First-principles data

Pd5Au (space group C2/m), (010) surface, 4.1 Å film by optB88-vdW → vacuum work function 4.77 eV
Ag5Se (space group P-62m), (10-10) surface, 17.5 Å film by HISS → vacuum work function 5.15 eV
Ta-Nb compound TaNb₂ (space group Cmmm), (010) slab, 6.9-Å-thick slab by HSE → theoretical bandgap 0.00 eV
Ba3As2Bi (space group P-62m) by HSE → theoretical bandgap 0.67 eV
GeSe (space group C2/m) by rVV10 → a 6.686 Å, b lattice parameter 3.864 Å, unit cell dimension c 8.126 Å, crystal density 4.991 g/cc, ⟨dNN⟩ 2.609 Å, mean bond length at the Ge site for 3-fold coordination 2.610 Å [experiment: GeSe (Pnma): density 5.6 g/cm³]
CsTl2NbTe4 (space group I-42m), (001) surface, 9.0 Å film by PET-OMAD-S (machine-learned potential) → surface energy 0.09 J/m²
calcium lanthanum oxide CaLa₂O₄ (space group Fd3̄m), v_La⁰, 28 atoms per supercell by GGA-PBEsol → avg. 1NN radial relaxation around the defect (+ outward, − inward) 0.432 Å, maximum host-atom displacement 0.620 Å
YHBrI, v_Y⁰ in a sheet, 36 atoms per supercell by r²SCAN (remark: doubtful: differences from other cells or methods may come from unequal k-meshes, smearings or other settings) → largest on-site spin moment 0.483 μB
SrMgGaGe2 (space group I-4m2), neutral Mg vacancy, 25-atom cell, from the pure elements by PET-OMat-S (machine-learned potential) → ΔEf 1.01 eV
TlNO₂ (space group P3₁21), (101̄0) slab, 6.4-Å-thick slab by r²SCAN → conduction band minimum below the vacuum level 3.42 eV
InCaClBr₂ (space group Cmcm), (100) slab, 8.5-Å-thick slab by SOGGA → ionization potential 5.60 eV
Ba-Au-Ga compound BaAuGa (space group P2₁3), (001) slab, 6.9-Å-thick slab by HISS (remark: doubtful: the gap is so narrow that the bands may be crossed or inverted) → theoretical lowest direct bandgap 0.254 eV
Al₂In₂N₃P (space group Pm), N_P⁰, 32 atoms per supercell by r²SCAN → density of states N(E) averaged over approximately EF ± 0.4 eV 0.049 states/eV per atom
Yb-Mg-Sn compound YbMgSn (space group P6̄2m) by GGA-PBEsol → average volume per atom 25.1 Å³ per atom
alpha-AlCuBr₄, (101) slab, 10.0-Å-thick slab by GAM → conduction band minimum below the vacuum level 3.14 eV
zirconium tantalum nitride ZrTa₂N (space group P4/nmm), B_N, 1 in every 8 substituted by HSE → density of states N(E) averaged over approximately EF ± 0.4 eV 0.483 states/eV per atom
W₃Se₂S₃Te (space group Cm) by GFN1-xTB (tight binding) (remark: doubtful: it relaxed to a cell whose proportions differ from the given one's by over 8%) → average volume per atom 17.9 Å³ per atom
HfGeTe, (100) surface slab, roughly 10 Å in thickness, outermost Ge sites occupied by Si by HSEsol+SOC → vacuum work function 4.56 eV
Mo₃NbS₇Se (space group Cm), v_S⁰ (site 2 of 7), 24-atom host supercell, chemical potentials taken from the elemental phases by rVV10 → ΔEf 3.16 eV
Ca₄GeS₅ (space group I4), (100) slab, 4.4-Å-thick slab by HSE → theoretical lowest direct bandgap 2.018 eV
calcium tin oxide Ca₆Sn₂O (space group Fm3̄m) by PBEsol+D3(BJ) (remark: doubtful: it includes the strain energy of another functional's geometry) → enthalpy of formation -1.24 eV per atom
zirconium nickel silicide ZrNi₂Si (space group P6₃/mmc), (101̄0) slab, 6.8-Å-thick slab by HSE → theoretical bandgap 0.00 eV
Mn-Fe-Co compound MnFe₄Co (space group P3m1) by GGA-PBEsol → density of states N(E) averaged over approximately EF ± 0.4 eV 1.351 states/eV per atom
vanadium hafnium tantalum carbide VHfTaC₃ (space group P3m1), Va_Hf⁰, 24 atoms per supercell by r²SCAN → avg. 1NN radial relaxation around the defect (+ outward, − inward) 0.039 Å, maximum host-atom displacement 0.153 Å
CoCrFeO4 (space group Imma) by r²SCAN (remark: not the ground state) → density of states N(E) averaged over approximately EF ± 0.4 eV 0.232 states/eV per atom, near-EF spin polarization -27.55 %, largest on-site spin moment 3.865 μB
AgSn4 (space group Ccce) by GGA-PBEsol → average volume per atom 24.9 Å³ per atom
Mg-Zr-Pt-Ag compound MgZrPtAg (space group F4̄3m), (110) slab, 7.0-Å-thick slab by r²SCAN → theoretical bandgap 0.00 eV
ZnCu₂GeTe₄ (space group I4̄2m), Sn_Te, 1 in every 16 substituted by GGA-PBEsol → substitution energy E_sub 1.20 eV
titanium tungsten chromium nitride TiWCr₂N₂ (space group P4mm), (110) slab, 6.2-Å-thick slab by GGA-PBEsol → surface energy 2.28 J/m²
LaYCu2O4 (space group P-3m1) by GGA-PBEsol → shear modulus (VRH average) 28.58 GPa, Hill Young's modulus EH 79.30 GPa, second-order elastic constant C11 168.1 GPa, second-order elastic constant C12 72.27 GPa, second-order elastic constant C13 88.94 GPa
HgCd₄S₂Te₃ (space group Cm) by PET-OMAD-S (machine-learned potential) → shear modulus (VRH average) 14.28 GPa, Hill Young's modulus EH 38.82 GPa, highest Gamma-point phonon wavenumber of the calculated cell 283.2 cm-1, Poisson's ratio (Voigt–Reuss–Hill average) 0.359, speed of sound (longitudinal, polycrystalline) 3.283 km s⁻¹, polycrystalline transverse sound velocity 1.538 km s⁻¹
BaSr3Zr4O12 (space group Pm), neutral O vacancy (site 3 of 8), 40-atom cell, from the pure elements by r²SCAN → ΔEf 7.03 eV